First-principles data

Compound & Symmetry & Case & Method & Calculated energy band gap [eV] \\
\hline
Hg4SSe2Te & Pmm2 & on the lattice of Cd4SSe2Te & mBEEF & 0.00 \\
tetragonal Y$_{4}$Rh$_{4}$PbSi$_{3}$ & I4mm & - & DFT (PBEsol) & 0.00 \\
tetragonal SnPb$_{5}$Si$_{2}$ & I$\bar{4}$ & - & DFT (PBEsol) & 0.00 \\
hexagonal potassium metagallate & P6$_{3}$/mmc & fixed KScO$_{2}$ cell & HISS & 4.75 \\